First-principles data

single-layer palladium disulfide contacted by Nb2CS2 by r2SCAN+rVV10 => unrelaxed work of separation 0.320 J/m², spacing 3.00 Å, work function of the contact 5.80 eV, change of vacuum level on adding the sheet -0.288 eV
copper(111) on top of calcium oxide (001) by r2SCAN+rVV10 => spacing 2.58 Å
R-3m RbNdO2(0001) on P63mc ZnO(0001)A, fit 2 by r2SCAN+rVV10 => work of separation 0.581 J/m², shortest distance across 2.81 Å, interface dipole -1.79 eV
YIn(BO3)2 (R-3, rhombohedral) by r2SCAN => shear modulus 67 GPa, Young's modulus 176 GPa
hexagonal LaGa2(10-12) on top of cubic ErNiSb(110) by r2SCAN+rVV10 (remark: this method failed a lab check: work of separation) => work of separation 1.72 J/m²
P-6m2 LiPd(10-10) on I4/mmm In(101), fit 2 by r2SCAN+rVV10 => work of separation 2.47 J/m², shortest distance across 2.65 Å, contact potential 0.452 eV
cubic titanium nitride (100) on top of trigonal lanthanum oxyselenide (0001) by r2SCAN+rVV10 => shortest distance across 1.99 Å, interface dipole 0.590 eV
trigonal tantalum hemicarbide (0001) on top of cubic titanium carbide (100) by r2SCAN+rVV10 => work of separation 4.44 J/m², shortest distance across 2.22 Å, contact potential 0.457 eV
monoclinic Ni3Sn4(001) on top of tetragonal zirconia(100) by r2SCAN+rVV10 (remark: this method failed a lab check: work of separation) => work of separation 0.868 J/m²
orthorhombic palladium monogermanide (011) on top of monoclinic arsenic telluride (001) by r2SCAN+rVV10 => shortest distance across 2.53 Å, interface dipole 0.300 eV
P42/mnm MgTa2O6(100) on Pm-3m BaSnO3(100) by r2SCAN+rVV10 => work of separation 1.41 J/m², shortest distance across 1.85 Å, interface dipole 1.60 eV
spinel magnesium orthogermanate (110) on top of cuprite cuprous oxide (110), fit 2 by r2SCAN+rVV10 => work of separation 1.45 J/m², shortest distance across 1.79 Å, interface dipole -0.320 eV
Be3Ir/a-Al2O3 interface by r2SCAN (remark: a learned potential made the glass; this method failed a lab check: effective work function on HfO₂) => effective work function 3.69 eV
Ge/GaAs0.25P0.5Sb0.25 on In0.1875Al0.8125P(110) by HSE06 + SOC => hole barrier from the first layer into the second 0.495 eV, calculated first layer's gap 0.550 eV, calculated second layer's gap 1.26 eV
R-3m NaYS2(10-14) on P63/mmc BaAgSb(0001), fit 2 by r2SCAN+rVV10 => work of separation 0.500 J/m², shortest distance across 3.03 Å, interface dipole 1.50 eV
Ge3Te2Se (P3m1) by r2SCAN+rVV10 => shear modulus 27 GPa, Young's modulus 67 GPa
monolayer SnSe2 on Nb2CS2 by r2SCAN+rVV10 => unrelaxed work of separation 0.266 J/m², spacing 3.33 Å, work function of the contact 5.80 eV, change of vacuum level on adding the sheet -0.123 eV
L12 CuAu3(110)/α-CdP2(100) by r2SCAN+rVV10 with HSE06 band edges (remark: this method failed a lab check: a barrier's change between two metals on one substrate) => electron barrier 1.11 eV, hole barrier 1.01 eV
scheelite-type CaZnF4(001) on top of cubic strontium oxide (100) by r2SCAN+rVV10 => work of separation 0.975 J/m², shortest distance across 2.07 Å, interface dipole 2.44 eV
zirconium iron silicide ZrFe4Si2 (P42/mnm, tetragonal), spin polarization neglected by r2SCAN => density 7.17 g/cm³, cohesive energy 4.98 eV/atom, states at Fermi level 1.244 per eV per atom [experimental value: ZrFe4Si2 (P42/mnm): density 6.63 g/cm³]
P-6m2 TaN(10-10) on I4/mmm Ca4Bi2O(001) by r2SCAN+rVV10 with HSE06 band edges (remark: this method failed a lab check: a barrier's change between two metals on one substrate) => electron barrier 1.58 eV, hole barrier -0.655 eV
P63/mmc Hf2S(0001) on P-3m1 CaI2(0001) by r2SCAN+rVV10 => shortest distance across 3.23 Å, interface dipole 1.34 eV
rhombohedral diyttrium carbide (0001)/antifluorite lithium oxide (111) by r2SCAN+rVV10 with HSE06 band edges (remark: this method failed a lab check: a barrier's change between two metals on one substrate) => electron barrier 4.52 eV, hole barrier 2.15 eV
film of hexagonal gallium nitride (11-20) on tetragonal tungsten trioxide (001) by r2SCAN+rVV10 with HSE06 band edges => valence offset (film less substrate) 1.67 eV, conduction offset (film less substrate) 3.20 eV
Zn2GeS4 (I-42m, tetragonal) by r2SCAN => volume 21.2 Å³ per atom
single-layer WSSe (Se side down) contacted by zinc(10-10) by r2SCAN+rVV10 with HSE06 band edges (remark: this method failed a lab check: a barrier's change between two contacts, against spectra) => electron barrier 1.02 eV, hole barrier 0.914 eV
rhombohedral Sb2Te2Se(0001) on top of cubic zirconia(111) by r2SCAN+rVV10 => work of separation 0.306 J/m², shortest distance across 3.26 Å, interface dipole 0.00551 eV
hexagonal dysprosium(10-10)/Ruddlesden-Popper Ba2ZrS4(001) by r2SCAN+rVV10 with HSE06 band edges (remark: this method failed a lab check: a barrier's change between two metals on one substrate; 4f levels left out) => electron barrier -1.32 eV, hole barrier 2.68 eV
orthorhombic strontium zirconate (010) on top of cubic calcium selenide (100) by r2SCAN+rVV10 => work of separation 1.44 J/m², shortest distance across 2.46 Å, interface dipole -0.926 eV
film of cubic HfPdSn(110) on orthorhombic platinum dioxide (010) by r2SCAN+rVV10 with HSE06 band edges => valence offset (film less substrate) 1.05 eV, conduction offset (film less substrate) -0.479 eV
fcc copper(100)/tetragonal hafnium oxide (001) by r2SCAN+rVV10 with HSE06 band edges (remark: this method failed a lab check: a barrier's change between two metals on one substrate) => electron barrier 1.55 eV, hole barrier 4.76 eV
film of orthorhombic copper antimony disulfide (001) on cubic strontium sulfide (100) by r2SCAN+rVV10 with HSE06 band edges => valence offset (film less substrate) 0.276 eV, conduction offset (film less substrate) -1.50 eV